Calculated properties

## CuCaF$_6$ [C2/m]
r2SCAN results
effective mass of electrons: 4.40 m_e

## AuIrZr$_2$ [Amm2]
r2SCAN results
interband part of Im ε(ω) at a photon energy of 3 eV: 16
interband part of Im ε(ω) at a photon energy of 5 eV: 9.2

## CaZn [Pnma]
r2SCAN results
Re(ε) at 633 nm: -11
Im(ε) at 633 nm: 7.9

## CdV$_2$O$_{10}$P$_2$ [P2$_1$/c]
r²SCAN+U results
electron density-of-states effective mass: 14 m_e
conduction-band effective DOS at 300 K: 1.3e+21 cm⁻³
energy separation to the next conduction band of the same spin: 0.00 eV
energy offset to the CBM of the other spin channel: 0.74 eV
effective mass (holes): 6.8 m_e
hole DOS mass m$_{dh}$: 7.4 m_e

## AlInAu$_3$ [P2$_1$/m]
r2SCAN results
electron occupation of the 5d subshell per gold atom: 9.6
occupied Au 5d band centre relative to E$_F$: -5.19 eV
electron occupation of the 5s subshell per indium atom: 1.3
occupied In 5s band centre relative to E$_F$: -5.48 eV
electron occupation of the 5p subshell per indium atom: 2.1
occupied In 5p band centre relative to E$_F$: -4.00 eV

## Pd$_{14}$RhSb [Amm2]
r2SCAN results
EFG V$_{zz}$ (Rh): 2.06 ×10²¹ V/m²
(V$_{xx}$ − V$_{yy}$)/V$_{zz}$ at the Rh site: 0.46
EFG V$_{zz}$ (Sb): 2.85 ×10²¹ V/m²
(V$_{xx}$ − V$_{yy}$)/V$_{zz}$ at the Sb site: 0.97
unsigned quadrupole coupling constant (QCC) of Sb: 37.4 MHz
highest-frequency Sb NQR line: 9.93 MHz

## InAu$_3$Sb$_2$ [I4/mmm]
r2SCAN results
density of states at the Fermi energy: 0.38 per eV per atom

## Rb$_3$BAs$_2$ [C2/c]
r²SCAN+rVV10 results
K$_0$: 18 GPa

## SrPtZn [P63/mmc]
r2SCAN results
remark: metallic, and in good metals electrons carry most of the heat
electronic thermal conductivity κ$_e$ at 300 K estimated using the Wiedemann-Franz law: 74 W/m-K
K/μ: 2.53
P-wave velocity V$_P$: 3.48 km s⁻¹
transverse sound velocity: 1.77 km s⁻¹
average elastic wave velocity v$_m$: 1.98 km s⁻¹
Debye characteristic temperature: 206 K
lower limit of lattice thermal conductivity: 0.48 W/m-K

## C$_{12}$H$_9$ClMnN$_8$ [P-1]
r²SCAN+rVV10 results
stiffness coefficient c$_{11}$: 15.6 GPa
stiffness coefficient c$_{12}$: 9.5 GPa
stiffness coefficient c$_{13}$: 10.2 GPa
stiffness coefficient c$_{22}$: 23.1 GPa
stiffness coefficient c$_{23}$: 12.6 GPa
stiffness coefficient c$_{33}$: 23.9 GPa

## BaCaNb4O12 [P4/mmm]
HSE06 results
calculated electronic band gap: 2.79 eV

## GaAu$_2$CaGe [P4/nmm]
r2SCAN results
C$_{abs}$/V of a small sphere in water (400–700 nm): 23 μm²/μm³
C$_{abs}$/V of a small sphere in water (700–1350 nm): 6.1 μm²/μm³